Computed values

crystal & space group & case & functional & remark & result \\
\hline
one Mo atom on free-standing monolayer 1H-MoS2 with a vacancy of one Mo and all its six S neighbours & - & - & HSE06+rVV10 on r2SCAN+rVV10 geometries & the same calculation in r2SCAN+rVV10 missed its lab check; the empty opening is metastable & −ΔE$_{ads}$ at the most stable site, relative to the free atom 5.98 eV; transition-state energy for penetration relative to the free atom -5.67 eV; most favourable site energy, adatom on the perfect sheet taken as zero -4.77 eV; transition-state energy for passing through the sheet, relative to an adatom on the pristine sheet -4.46 eV \\
Cd adatom on a free-standing 1H-WSe$_{2}$ monolayer containing a single top-layer Se vacancy & - & - & HSE06+rVV10 on r2SCAN+rVV10 geometries & the same calculation in r2SCAN+rVV10 missed its lab check & −ΔE$_{ads}$ at the most stable site, relative to the free atom 0.67 eV; transition-state energy for penetration relative to the free atom 4.73 eV; most favourable site energy, adatom on the perfect sheet taken as zero -0.42 eV; transition-state energy for passing through the sheet, relative to an adatom on the pristine sheet 4.97 eV \\
single Cr atom on Se-deficient freestanding monolayer GaSe, one Se atom removed from the top surface & - & - & r2SCAN+rVV10 & this method missed its lab check & −ΔE$_{ads}$ at the most stable site, relative to the free atom 3.12 eV; energy change on moving one Cr atom from the bulk to its most stable site 0.62 eV; most favourable site energy, adatom on the perfect sheet taken as zero -2.24 eV \\
Sb single atom + 21.8° 5/7 tilt GB (B-B bonds) in free-standing h-BN monolayer & - & - & HSE06+rVV10 on r2SCAN+rVV10 geometries & the same calculation in r2SCAN+rVV10 missed its lab check & −ΔE$_{ads}$ at the most stable site, relative to the free atom 0.32 eV; transition-state energy for penetration relative to the free atom 5.96 eV; most favourable site energy, adatom on the perfect sheet taken as zero -0.14 eV; transition-state energy for passing through the sheet, relative to an adatom on the pristine sheet 6.14 eV \\
Al & No. 225 & pair of substitutional manganese (replacing aluminum) and interstitial hydrogen atoms, supercell with 108 lattice sites & RPBE on rescaled r2SCAN geometries & not checked against measurements; takes r2SCAN's k-mesh correction, which is too large for this functional; the functionals find different magnetic states; may not be converged with the k-mesh & maximum binding energy among the configurations examined (attraction positive) 0.098 eV \\
Cu & Fm-3m & Ag-N pair (Ag on Cu's site and interstitial N), 108-site supercell, 3.06 Å apart, sharing 3 host neighbours, N beside 6 Cu & r2SCAN meta-GGA & not checked against measurements & E$_{bind}$ (> 0 attractive, < 0 repulsive) 0.099 eV \\
W adatom on pristine freestanding monolayer h-BN & - & - & HSE06+rVV10 on r2SCAN+rVV10 geometries & the same calculation in r2SCAN+rVV10 missed its lab check & −ΔE$_{ads}$ at the most stable site, relative to the free atom 0.32 eV; transition-state energy for penetration relative to the free atom 4.38 eV \\
single Ir atom on free-standing graphene with a divacancy, 4 rim atoms replaced by N and O in turn & - & - & HSE06+rVV10 on r2SCAN+rVV10 geometries & the same calculation in r2SCAN+rVV10 missed its lab check & −ΔE$_{ads}$ at the most stable site, relative to the free atom 4.64 eV; most favourable site energy, adatom on the perfect sheet taken as zero -3.47 eV \\
Rh adatom on a free-standing 1T-HfSe$_{2}$ monolayer with a nearest-neighbour Se divacancy across the layer, one vacancy in the top and one in the bottom face & - & - & RPBE on r2SCAN+rVV10 geometries & the same calculation in r2SCAN+rVV10 missed its lab check; the empty opening is metastable & −ΔE$_{ads}$ at the most stable site, relative to the free atom 5.97 eV; transition-state energy for penetration relative to the free atom -4.63 eV; most favourable site energy, adatom on the perfect sheet taken as zero -2.31 eV; transition-state energy for passing through the sheet, relative to an adatom on the pristine sheet -0.98 eV \\
single Fe atom on suspended single-layer 1T-HfSe$_{2}$ with one V_Se in the top face & - & - & r2SCAN+rVV10 & this method missed its lab check & −ΔE$_{ads}$ at the most stable site, relative to the free atom 3.76 eV; transition-state energy for penetration relative to the free atom -2.63 eV; energy change on moving one Fe atom from the bulk to its most stable site 1.13 eV; E$_{TS}$ for penetration vs. bulk Fe 2.25 eV; most favourable site energy, adatom on the perfect sheet taken as zero -0.40 eV; transition-state energy for passing through the sheet, relative to an adatom on the pristine sheet 0.73 eV \\
one Ag atom on free-standing graphene with a single C vacancy, at 2% biaxial tension & - & - & r2SCAN+rVV10 & this method missed its lab check & −ΔE$_{ads}$ at the most stable site, relative to the free atom 2.45 eV; transition-state energy for penetration relative to the free atom -0.06 eV; energy change on moving one Ag atom from the bulk to its most stable site 0.71 eV; E$_{TS}$ for penetration vs. bulk Ag 3.10 eV; most favourable site energy, adatom on the perfect sheet taken as zero -2.17 eV; transition-state energy for passing through the sheet, relative to an adatom on the pristine sheet 0.22 eV \\
one Pd atom on free-standing monolayer 1H-MoSe2 with one Se vacancy in the upper face & - & - & HSE06+rVV10 on r2SCAN+rVV10 geometries & the same calculation in r2SCAN+rVV10 missed its lab check & −ΔE$_{ads}$ at the most stable site, relative to the free atom 4.21 eV; transition-state energy for penetration relative to the free atom 0.55 eV; most favourable site energy, adatom on the perfect sheet taken as zero -2.13 eV; transition-state energy for passing through the sheet, relative to an adatom on the pristine sheet 2.62 eV \\
single In atom on unsupported graphene with a six-carbon hole (one ring) functionalized with H, one per rim atom on all 6 rim atoms & - & - & RPBE on r2SCAN+rVV10 geometries & the same calculation in r2SCAN+rVV10 missed its lab check & −ΔE$_{ads}$ at the most stable site, relative to the free atom 0.52 eV; transition-state energy for penetration relative to the free atom 1.80 eV; most favourable site energy, adatom on the perfect sheet taken as zero -0.16 eV; transition-state energy for passing through the sheet, relative to an adatom on the pristine sheet 2.17 eV \\
one Cr atom on free-standing monolayer h-BN with a six-atom hole (one ring) whose 6 rim atoms each carry one H & - & - & HSE06+rVV10 on r2SCAN+rVV10 geometries & the same calculation in r2SCAN+rVV10 missed its lab check & −ΔE$_{ads}$ at the most stable site, relative to the free atom 0.23 eV; transition-state energy for penetration relative to the free atom 0.96 eV; most favourable site energy, adatom on the perfect sheet taken as zero -0.04 eV; transition-state energy for passing through the sheet, relative to an adatom on the pristine sheet 1.15 eV \\
isolated Cr atom on free-standing monolayer octahedral (1T) PtSe$_{2}$ with one Pt site vacant & - & - & HSE06+rVV10 on r2SCAN+rVV10 geometries & the same calculation in r2SCAN+rVV10 missed its lab check; may not be converged; the atom pulls one of the sheet's from its place; a much deeper state that heals the lattice may be missing & −ΔE$_{ads}$ at the most stable site, relative to the free atom 7.14 eV; most favourable site energy, adatom on the perfect sheet taken as zero -5.62 eV \\
one scandium adatom on free-standing graphene bearing a Stone-Wales defect & - & - & RPBE on r2SCAN+rVV10 geometries & the same calculation in r2SCAN+rVV10 missed its lab check & −ΔE$_{ads}$ at the most stable site, relative to the free atom 2.51 eV; transition-state energy for penetration relative to the free atom 1.97 eV; most favourable site energy, adatom on the perfect sheet taken as zero -1.65 eV; transition-state energy for passing through the sheet, relative to an adatom on the pristine sheet 2.83 eV \\
one B atom on free-standing monolayer h-BN with a divacancy & - & - & RPBE-D3(0) on r2SCAN+rVV10 geometries & barely checked against measurements & energy required to remove the atom from its most stable site to the free-atom state 9.50 eV; energy relative to an adatom on the pristine sheet (at its deepest site) -8.93 eV \\
Li adatom on a free-standing 1T-TiS$_{2}$ monolayer with a nearest-neighbour S divacancy across the layer, one vacancy in the top and one in the bottom face & - & - & rev-vdW-DF2 on r2SCAN+rVV10 geometries & the same calculation in r2SCAN+rVV10 missed its lab check; the empty opening is metastable & −ΔE$_{ads}$ at the most stable site, relative to the free atom 3.12 eV; transition-state energy for penetration relative to the free atom -1.72 eV; most favourable site energy, adatom on the perfect sheet taken as zero 0.27 eV; transition-state energy for passing through the sheet, relative to an adatom on the pristine sheet 1.67 eV \\
one K atom on free-standing monolayer 1T-PtS2 with two S vacancies, one in each face and as close as they can be & - & - & r2SCAN+rVV10 & this method missed its lab check; the empty opening is metastable & −ΔE$_{ads}$ at the most stable site, relative to the free atom 3.40 eV; transition-state energy for penetration relative to the free atom 0.34 eV; energy change on moving one K atom from the bulk to its most stable site -2.47 eV; E$_{TS}$ for penetration vs. bulk K 1.26 eV; most favourable site energy, adatom on the perfect sheet taken as zero -1.15 eV; transition-state energy for passing through the sheet, relative to an adatom on the pristine sheet 2.59 eV \\
single Na atom on freestanding pristine monolayer NbS$_{2}$ in the 1H phase & - & - & r2SCAN+rVV10 on rev-vdW-DF2 geometries & this method missed its lab check; noisy, as this method makes the sheet falsely magnetic & −ΔE$_{ads}$ at the most stable site, relative to the free atom 3.23 eV; transition-state energy for penetration relative to the free atom 2.91 eV \\
single Sn atom on freestanding monolayer 1H-WSe$_{2}$ with one W and three adjacent Se atoms removed from the upper face & - & - & RPBE on r2SCAN+rVV10 geometries & the same calculation in r2SCAN+rVV10 missed its lab check & −ΔE$_{ads}$ at the most stable site, relative to the free atom 2.20 eV; transition-state energy for penetration relative to the free atom -1.63 eV; most favourable site energy, adatom on the perfect sheet taken as zero -1.74 eV; transition-state energy for passing through the sheet, relative to an adatom on the pristine sheet -1.17 eV \\
one titanium atom on free-standing monolayer 1H-TaS$_{2}$ with one tantalum vacancy & - & - & r2SCAN+rVV10 on rev-vdW-DF2 geometries & this method missed its lab check; noisy, as this method makes the sheet falsely magnetic & −ΔE$_{ads}$ at the most stable site, relative to the free atom 11.08 eV; most favourable site energy, adatom on the perfect sheet taken as zero -5.30 eV \\
Mn adatom on a free-standing 1H-WSe$_{2}$ monolayer containing a single top-layer Se vacancy & - & - & r2SCAN+rVV10 & this method missed its lab check & −ΔE$_{ads}$ at the most stable site, relative to the free atom 3.31 eV; transition-state energy for penetration relative to the free atom 0.32 eV; energy change on moving one Mn atom from the bulk to its most stable site 0.14 eV; E$_{TS}$ for penetration vs. bulk Mn 3.78 eV; most favourable site energy, adatom on the perfect sheet taken as zero -2.80 eV; transition-state energy for passing through the sheet, relative to an adatom on the pristine sheet 0.83 eV \\
lone cadmium atom on a free-standing one-layer 1H-TaS$_{2}$ membrane with one vacant S column (two S atoms missing) & - & - & r2SCAN+rVV10 on rev-vdW-DF2 geometries & this method missed its lab check; noisy, as this method makes the sheet falsely magnetic & −ΔE$_{ads}$ at the most stable site, relative to the free atom 1.75 eV; transition-state energy for penetration relative to the free atom 0.56 eV; most favourable site energy, adatom on the perfect sheet taken as zero -1.13 eV; transition-state energy for passing through the sheet, relative to an adatom on the pristine sheet 1.18 eV \\
single Pd atom on freestanding pristine monolayer MoTe$_{2}$ in the 1H phase & - & - & RPBE on r2SCAN+rVV10 geometries & the same calculation in r2SCAN+rVV10 missed its lab check & −ΔE$_{ads}$ at the most stable site, relative to the free atom 1.76 eV; transition-state energy for penetration relative to the free atom -0.51 eV \\
single Nb adatom on suspended graphene containing a triple vacancy & - & - & HSE06+rVV10 on r2SCAN+rVV10 geometries & the same calculation in r2SCAN+rVV10 missed its lab check & −ΔE$_{ads}$ at the most stable site, relative to the free atom 9.29 eV; transition-state energy for penetration relative to the free atom -9.29 eV; most favourable site energy, adatom on the perfect sheet taken as zero -8.09 eV; transition-state energy for passing through the sheet, relative to an adatom on the pristine sheet -8.09 eV \\
Y adatom on a free-standing 1H-WS$_{2}$ monolayer containing a single top-layer S vacancy & - & - & RPBE on r2SCAN+rVV10 geometries & the same calculation in r2SCAN+rVV10 missed its lab check & −ΔE$_{ads}$ at the most stable site, relative to the free atom 4.37 eV; transition-state energy for penetration relative to the free atom 3.85 eV; most favourable site energy, adatom on the perfect sheet taken as zero -3.14 eV; transition-state energy for passing through the sheet, relative to an adatom on the pristine sheet 5.09 eV \\
one Nb atom on an ideal, vacancy-free InSe ML membrane (freestanding) & - & - & HSE06+rVV10 on r2SCAN+rVV10 geometries & the same calculation in r2SCAN+rVV10 missed its lab check; a lower state that displaces an atom of the sheet isn't counted & −ΔE$_{ads}$ at the most stable site, relative to the free atom 3.70 eV \\
one Au atom on free-standing graphene with a 555-777 divacancy & - & - & RPBE on r2SCAN+rVV10 geometries & the same calculation in r2SCAN+rVV10 missed its lab check & −ΔE$_{ads}$ at the most stable site, relative to the free atom 0.62 eV; transition-state energy for penetration relative to the free atom 4.51 eV; most favourable site energy, adatom on the perfect sheet taken as zero -0.83 eV; transition-state energy for passing through the sheet, relative to an adatom on the pristine sheet 4.30 eV \\
Cu-Al compound CuAl$_{2}$ & No. 140 & pair of substitutional titanium (replacing aluminum) and interstitial carbon atoms, θ phase structure, 96-site supercell, 2.01 Å apart, sharing 2 host neighbours, C beside 2 Al and 2 Cu & r2SCAN meta-GGA & not checked against measurements; the interaction reaches far, so further shells and periodic images may matter & E$_{bind}$ (> 0 attractive, < 0 repulsive) 0.126 eV \\
single Ni atom on unsupported pristine single-layer graphene at 4% equibiaxial tensile strain & - & - & HSE06+rVV10 on r2SCAN+rVV10 geometries & the same calculation in r2SCAN+rVV10 missed its lab check & −ΔE$_{ads}$ at the most stable site, relative to the free atom 1.01 eV; transition-state energy for penetration relative to the free atom 3.99 eV \\
one Sc atom on free-standing monolayer 1H-TaS2 with one S vacancy in the upper face & - & - & rev-vdW-DF2 & the same calculation in r2SCAN+rVV10 missed its lab check; a site away from the opening is lower & −ΔE$_{ads}$ at the most stable site, relative to the free atom 5.58 eV; energy change on moving one Sc atom from the bulk to its most stable site -1.46 eV; most favourable site energy, adatom on the perfect sheet taken as zero 0.82 eV \\